compound  case  method  remark  computed band gap (counting any defect levels) [eV]
HfO2 in the polar orthorhombic Pca2_1 structure with Y replacing 6.25% and Sc replacing 6.25% of the cations, charge-balanced by vacancies on 3.12% of the O sites  cell and ions relaxed to zero stress, single Hf28Y2Sc2O62 SQS cell  hybrid DFT (HSE06)  not checked against measurements  5.28
ZrO2:Si (Pca2₁, Si on 6.25% of cation sites)  on a (001) polar-phase template at -1% epitaxial strain, in its own energetically favored orientation, one Zr30Si2O64 quasirandom configuration  HSE06 on r²SCAN+rVV10 geometries  not checked against measurements  5.36